At the PBEsol level, LiRh [P-6m2, No. 187] shows a K_0 of 122 GPa.